4H-SiC, Pt replacing Si, 4H polytype, charge -2, spin 1, on the hexagonal site of Si, about C3v symmetry, nucleus: C with 4 Si at 1.86 to 1.90 Å, 4.78 Å from the atom with the most spin, mean of 3 alike / DD-PBE0 on HSE06 geometries (remark: the ground state is unsure) / ¹³C Fermi contact term a 2.00 MHz / axial component b of the carbon-13 hyperfine tensor (A∥ = a + 2b) 0.28 MHz / Voronoi spin population of the atom 0.004 electrons
the reaction SiH3CH3* → CH3* + SiH3* on Si-terminated MnP-type RhSi(011) (axes b < a < c) precovered with 4.4 CH2CHCH2 per nm², 1.58 nm² cell / RPBE//rev-vdW-DF2 (remark: not checked against measurements; the layer rearranges into a higher form than its reference, and a lower one may exist) / reaction energy at infinite separation of the adsorbed species 0.68 eV
antiparallel-stacked InTe bilayer (GaSe structure) in AbbA/CbbC stacking, sites lettered from the bottom, anions in capitals / r2SCAN+rVV10 / interlayer distance between facing atomic planes 3.347 Å / ω<sub>shear</sub> (rigid layers) 12.0 1/cm / rigid-layer breathing mode frequency 18.4 1/cm
O vacancy with added 2 F near the interface of SiO2 on Si(001) (model 2), 0.8 Å into the Si from interface 1 / HSE06 (remark: one site in one model; not checked against measurements) / energy of passivation with F<sub>2</sub> molecules as the source or sink of atoms (E<sub>F</sub> midway between the Si VBM and CBM, negative if exothermic) -7.17 eV / passivation reaction energy (negative if exothermic) from 2 HF, releasing H2 (Fermi level at mid-gap of Si) -1.36 eV
aqueous-phase rupture of the Si–N linkage in Si(CH<sub>3</sub>)<sub>2</sub>(NH<sub>2</sub>)-NHSiH<sub>3</sub>, a cluster mimicking SiCN, by HF<sub>2</sub>⁻ in the presence of NH<sub>4</sub>⁺, 3 further explicit waters, etchant at 1 mol/L, its parts already together, associative path / ωB97M-V/C-PCM//B3LYP-D4 (remark: this method missed its lab check; probably overstates the barrier, as another protonated group would leave first; ωB97M-V's Si-N barriers are far below those from measured etch rates) / overall free-energy barrier ΔG‡ (25 °C, largest climb from the reactants or any earlier minimum) 41.4 kJ mol⁻¹ / decadic logarithm of the Eyring–Polanyi rate per bond in s⁻¹ at 25 °C with the pre-formed etchant complex at 1 mol dm⁻³ 5.5
amorphous SiO2 with 4.1 OH per nm², band of the bend of OH bonded to Si (mixed with the motion of the slab's own bonds; the lower in wavenumber of 2 such; one mode per cell) at the reacting site before the step O-H* + Si(nPr)Cl3 → O-Si(nPr)Cl2* + HCl, 1.5 nm² cell / PBEsol (remark: not checked against measurements; one small patch, and a learned potential made the glass; less sure, as it couples to atoms that were held; rough, from few k-points) / per-cell infrared absorption intensity summed over x and y in the surface plane 380 km/mol
amorphous In-Ga-Zn oxide (In:Ga:Zn = 1:3:6), O atom (neighbours Ga at 1.81 Å (which has 3 O), Ga at 1.88 Å (4 O), Zn at 1.98 Å (4 O); 2.61 Å from the defect) at an O vacancy holding two H (charge 0; as two H on metals; the missing O was bonded to 2 Ga and 1 Zn; nearest metals Ga at 1.8 Å, Ga at 1.9 Å, Zn at 2.5 Å, Ga at 2.6 Å and Zn at 3.2 Å) / HSE06 on r2SCAN geometries (remark: such values missed their lab check; a learned potential made the glass) / nuclear quadrupole coupling constant C_Q of ¹⁷O 5.24 MHz / EFG tensor asymmetry 0.36
amorphous Hf0.5Zr0.5O2 on amorphous SiO2, O atom (bonded to 2 Hf at 1.91 to 1.98 Å with an angle of 119°; 2.3 Å from the defect's centre; 0.2 Å into the amorphous SiO2 from the interface) at interstitial H (charge -1; 2.5 Å into the amorphous SiO2 from the interface) in a stack / PBEsol ΔSCF on HSE06 geometries (remark: atoms' shifts narrowly missed their lab check; one small model of the interface; includes this model's interface dipole) / O 1s core-electron binding energy shift (ΔCEBE), zeroed at the interior average of the amorphous Hf<sub>0.5</sub>Zr<sub>0.5</sub>O<sub>2</sub> film without the defect -1.03 eV / initial-state (IS) core-level shift ΔE<sub>IS</sub> of O 1s, with the mean binding energy inside the defect-free amorphous Hf<sub>0.5</sub>Zr<sub>0.5</sub>O<sub>2</sub> taken as zero -1.23 eV / final-state contribution to the O 1s core-level shift relative to the mean line inside defect-free amorphous Hf<sub>0.5</sub>Zr<sub>0.5</sub>O<sub>2</sub> 0.20 eV
the gas-phase ligand exchange TaH3Cp2 + SiH3N(CH3)2 → TaH2(N(CH3)2)Cp2 + SiH4 / transition-state theory with Eckart tunneling on PBE0-D3(BJ)//ωB97X-D3(BJ) (remark: not checked against measurements) / log10 rate constant (cm3 molecule-1 s-1, 100 °C, high-P limit) -35.6 / log10 rate constant (cm3 molecule-1 s-1, 200 °C, high-P limit) -31.6 / log10 rate constant (cm3 molecule-1 s-1, 300 °C, high-P limit) -29.0 / log10 rate constant (cm3 molecule-1 s-1, 400 °C, high-P limit) -27.1
MgO, Cr replacing Mg, net spin 2 μB at charge +2 and 3 μB at charge +1 / HISS + one-dimensional multiphonon theory with HSE06 coupling (remark: the carrier changes its orbital on the way; from an extrapolated curve; other routes probably dominate; such values missed their lab check badly, and real capture can be far faster) / direct MPE hole capture cross section at 300 K (initial charge +1) 4.3e-23 cm²
Ge(111), with one H on each top Ge atom, etch step (*Ge)GeF3 + HCl(g) → *GeH + GeClF3(g) (HCl breaking the last Ge-Ge back bond; once the site has reacted with 2 HF), 1.25 nm² cell / r2SCAN+rVV10 (remark: not checked against measurements) / initial-state adsorption energy E<sub>ad</sub> (negative for binding) -0.32 eV
SnS<sub>2</sub> in P-3m1, 1T polytype, in shear on (0001) along [2-1-10], other stresses relaxed / r2SCAN+rVV10 (remark: the indices depend on the axes' setting, which may be turned 180° about c from the usual one) / true shear stress τ at γ = 1.4% 0.13 GPa / true shear stress τ at γ = 3.5% 0.30 GPa / true shear stress τ at γ = 5.2% 0.39 GPa / true shear stress τ at γ = 6.1% 0.42 GPa / true shear stress τ at γ = 7% 0.43 GPa / true shear stress τ at γ = 7.8% 0.44 GPa
rutile SnO2 in P42/mnm, Nb on Sn's site next to Zn on Sn's site, charge 0, spin 1/2, about Cs symmetry, nucleus: Sn with 6 O at 2.04 to 2.09 Å, 4.82 Å from the atom with the most spin, mean of 2 alike / HSE06 (remark: the isotropic part lacks core polarization) / principal ¹¹⁹Sn hyperfine coupling constant of smallest magnitude 11.3 MHz / A(¹¹⁹Sn) principal value (middle in magnitude) 13.8 MHz / principal ¹¹⁹Sn hyperfine coupling constant of largest magnitude 13.9 MHz
shorted FeCAP made of (001)-oriented Pca21 Hf<sub>0.5</sub>Zr<sub>0.5</sub>O<sub>2</sub> and (111)-oriented, titanium-terminated TiN electrodes, 8 cation planes thick, ordered alloy, rock-salt TiN strained to fit the film, abrupt single-domain model, polarization counted from cubic fluorite, with Zr in place of all the outermost cations at its top interface, polarized toward the top interface / RPBE on r2SCAN+rVV10 geometries (remark: the same calculation in HSE06 missed its lab check; electrons in the film probably pin an interface's barrier) / n-type Schottky barrier with polarisation pointing away from the interface 0.73 eV / electron Schottky barrier height with polarization pointing toward the interface 0.32 eV / p-type SBH (polarization away from the interface) 3.41 eV / Schottky barrier for holes Φ<sub>Bp</sub> (P toward the contact) 3.83 eV
a-GaZnO (Ga:Zn = 1:2), hydroxyl's O at an O vacancy holding two H (charge +2) / r2SCAN ΔSCF (remark: a learned potential made the glass; without the cell's charged background, about 0.2 eV higher per unit of positive charge; some sites include a lasting rearrangement of the glass) / O 1s BE shift vs. the defect-free film's O mean (average of 7 sites) 1.56 eV / E<sub>b</sub>(O 1s, lowest of 7 sites) − E<sub>b</sub>(O 1s, defect-free film mean) 0.80 eV / shift in O 1s core-electron binding energy (ΔCEBE) from the O average of the film without defects, maximum of 7 sites 2.15 eV
BSG oxide with a 4:15 B-to-Si atomic ratio (simulation cell Si<sub>30</sub>B<sub>8</sub>O<sub>72</sub>), one H2O molecule, at one cell's lowest site, centred 2.08 Å from the nearest atom of the undisturbed glass, closest contact O to B 1.71 Å / r2SCAN+rVV10 (remark: not checked against measurements; the glass is a bond-switching model) / energy of solution from the gas phase (negative if energetically favourable) -0.58 eV / zero-point vibrational energy (ZPVE) correction to the solution energy 0.15 eV